First-principles data

Formula & Symmetry & Functional & Interband ε2 at 3 eV & Interband ε2 at 5 eV \\
\hline
YAuP2 & P4/nmm & r2SCAN & 11 & 8.1 \\